Computed values

EAM (force field) gives the (001) surface of FeCo2 in C2/m (11.9 Å film) a surface formation energy of 2.28 J m-2.
HSE06 predicts that the (11-20) surface of MgTi3O6 in R-3 (5.2 Å film) has a surface formation energy of 1.16 J m-2.
r²SCAN predicts that the Ta3Al2 (100) surface in P4/mbm, No. 127 (13.8 Å thick film) has a surface formation energy of 2.89 J m-2.
HSE06 gives the Mg4ZnGa (110) surface in P4/mmm, No. 123 (6.9 Å thick film) (remark: doubtful: it includes the strain energy of another functional's geometry) a surface formation energy of 0.71 J m-2.
r²SCAN gives the Nb6Mo5Ru (001) surface in Immm, No. 71 (20.3 Å thick film) a surface formation energy of 2.86 J m-2.
PBEsol predicts that the (110) surface of V2Pt3Zn in P4/mmm (7.7 Å film) has a surface formation energy of 2.63 J m-2.
PBEsol gives the Ti2Co2Pd (101) surface in P4/mbm, No. 127 (7.9 Å thick film) a surface formation energy of 2.37 J m-2.
HSE06 gives the BiSb3Se6 (010) surface in P2_1/m, No. 11 (8.0 Å thick film) a surface formation energy of 0.11 J m-2.